Formula; System; Functional; Remark; Log10 of the net rate per site in s⁻¹, ignoring competing reactions (250 °C); Log10 of the net rate per site in s⁻¹, ignoring competing reactions (400 °C); Log10 of the net rate per site in s⁻¹, ignoring competing reactions (550 °C)
a-Al2O3 (7.2 OH/nm²); "reaction [C6H6N]* + MoO2Br2 → Br* + [C6H6N]MoO2Br at a full inhibitor layer of aniline (bound by aniline + OH* → C6H6N* + H2O; 4.5 per nm²), cell footprint 1.11 nm², gas pressure set to 10 Pa"; transition-state theory on HSE06-D3(BJ)//r2SCAN+rVV10; "not checked against measurements; from a constrained structure, not a true saddle; one patch of a glass that a learned potential made; the slab has a lower form; the top may be a constrained point on the way into the layer; with estimated vibrations"; -12.3; -9.8; -8.1